DFT results

r²SCAN run on am-Ga₂O₃, O atom (bonded to 3 Ga; 3.41 Å from the defect) at interstitial H (charge -1; as H on metal; nearest metals Ga at 1.6 Å, Ga at 2.2 Å, Ga at 2.5 Å, Ga at 2.6 Å and Ga at 3.2 Å) (remark: not checked against measurements; a learned potential made the glass; usually not the lowest form at this charge; includes a lasting rearrangement of the glass; without the cell's charged background, about 0.2 eV higher per unit of positive charge; with the core hole its sign may differ) finished: initial-state O 1s core-level shift (CLS) from the mean O binding energy in the defect-free film = -0.33 eV, initial-state oxygen 1s core-electron binding energy minus that of the same atom without the defect = -0.77 eV
r²SCAN ΔSCF on r²SCAN+rVV10 geometries run on Ru(0001) with 1 ML of H in fcc sites, C atom (bonded to 2 H and 2 C; one of 2 alike) of intact adsorbed BuNH2, areal coverage of 0.99 per square nanometer (remark: not checked against measurements; the hole is probably overscreened in this small cell) finished: core-level C 1s binding-energy shift (relative to C bonded to 2 H and 2 C in gaseous BuNH2, 1.52 and 1.53 Å from its heavy neighbours, after adding the adsorbate-free surface's work function) = -0.56 eV, final-state (screening) part of the C 1s shift (relative to C bonded to 2 H and 2 C in gaseous BuNH2, 1.52 and 1.53 Å from its heavy neighbours, after adding the adsorbate-free surface's work function) = -1.70 eV
transition-state theory on r²SCAN+rVV10 run on W (110), bare, reaction Ru(EtCp)2 → C14H17Ru* + H* (by C-H scission; Ru(EtCp)2 = bis(ethylcyclopentadienyl)ruthenium) at a full inhibitor layer of pyridine (bound by pyridine → C5H4N* + ½ H2; 4.7 per nm²), 1.48 nm² surface unit cell, gas-phase pressure of 10 Pa (remark: not checked against measurements; the inhibitors move aside, over an unknown barrier; with estimated vibrations) finished: E_a(from adsorbed state, 250 °C) in the Arrhenius rate law = 1.87 eV, log10 of the first-order pre-exponential factor for reaction of the adsorbed species in s⁻¹ at 250 °C = 12.6, decadic logarithm of the rate coefficient in s⁻¹ for reaction out of the adsorbed state at 250 °C = -5.4, log10(k_rev/s⁻¹) at 250 °C = 5.5, log10 of the fraction of impinging molecules that react at 250 °C = -17.3
PBEsol run on fcc Ir, migration of the Ir vacancy, path: a nearest-neighbour hop (remark: this method missed its lab check) finished: migration barrier at a hydrostatic volumetric strain of -1.5% = 2.896 eV, migration barrier at a hydrostatic volumetric strain of +1.5% = 2.657 eV, migration energy at -2% biaxial strain in the (111) plane for the most favorable orientation = 2.881 eV, migration energy at +2% biaxial strain in the (111) plane for the most favorable orientation = 2.442 eV, E_m under [100] uniaxial stress at -1% strain (most favourable orientation) = 2.721 eV, E_m under [100] uniaxial stress at +1% strain (most favourable orientation) = 2.580 eV